Ca₅Co₃Si₄O₁₆ (No. 2)
functional: r2SCAN+U
remark: the magnetic order is undecided
largest atomic moment: 2.64 μB
magnetisation: 0.30 T
lead of parallel spins over the best other order: -1 meV per magnetic atom

ZnAlSiSb₃ (No. 8)
functional: r2SCAN+rVV10
formation energy: -0.06 eV per atom

Sc₃Hf₄N₈ (No. 12)
functional: r²SCAN
volume: 12.1 Å³ per atom

Hf3Ag4Ga4 (Immm)
functional: r²SCAN
net magnetic moment: 0.00 μB per atom

ScRh₄In₃ (No. 229)
functional: r²SCAN
bulk modulus: 168 GPa

CaZn₃₁O₁₆Se₁₆ (No. 5), (30-1) surface plane
functional: r²SCAN
surface energy: 0.54 J/m²

cubic perovskite strontium germanate
functional: DD-RSH-CAM with spin-orbit coupling
computed excess of the least direct gap over the band gap by DD-RSH-CAM: 0.64 eV

ordered In₀.₂Al₀.₈Sb (No. 82), (120) surface plane
functional: r²SCAN
ionization potential: 5.03 eV

Ag₂HgSiSe₄ (No. 31), neutral vacant Ag site, Ag-rich conditions
functional: r²SCAN
formation energy: 0.38 eV

PuCo2B2 (I4/mmm)
functional: GGA-PBEsol
volume: 11.3 Å³ per atom

BiScSe₃ (No. 11)
functional: r2SCAN+rVV10
formation energy: -1.17 eV per atom

Bi₄CdTe₇ (No. 164)
functional: r2SCAN+D4
volume: 34.1 Å³ per atom

Ag24Mg7ScF48 (P-1)
functional: r²SCAN
formation energy: -2.04 eV per atom

Sr₃Ga₃SbSi₂O₁₄ (No. 150), interstitial Ga
functional: the study of a defect (r2SCAN, against HSE06's band edges)
defect's formation energy in mid-gap, under the growth that favours it: 2.91 eV
interstitial's formation energy in mid-gap, from its element: 1.74 eV

Bi4Si3O12 (I-43d)
functional: the study of doping limits (r2SCAN, against HSE06's band edges)
n-type doping limit below the conduction-band bottom: 1.47 eV
p-type doping limit above the valence-band top: 0.85 eV

AgInTeS (No. 24), neutral vacant Ag site
functional: r2SCAN+rVV10
change of the net moment by a vacancy: 0.00 μB

Cu₂GeTeSe₂ (No. 44)
functional: HSE06
computed least direct gap: 0.62 eV
computed band gap with spin-orbit coupling: 0.40 eV

CaMgGeO₄ olivine
functional: evGW0
computed band gap: 7.14 eV

BiP₅ (No. 2)
functional: r2SCAN+rVV10
computed band gap: 0.00 eV

MoRu₄Ga₃ (No. 139)
functional: r²SCAN
shear modulus: 107 GPa
Young's modulus: 280 GPa

BeCdGe₂P₄ (No. 82)
functional: a search for surface states (r2SCAN)
computed semilocal surface band gap: 1.20 eV

Ni₄AuAl₃ (No. 123), (001) surface plane
functional: the study of adsorption in the RPA (on RPBE's orbitals and structures)
energy of CO on one atom less that at its best other site, in the RPA: -0.01 eV

RhAs₂ (rhodium diarsenide) (No. 14)
functional: HSE06
computed band gap: 0.74 eV
expt.: optical gap = 1.15 eV (powder, 298 K, diffuse reflectance)

BaSm2W4O16 (C2/c)
functional: HSE06
remark: 4f levels left out
computed band gap: 5.50 eV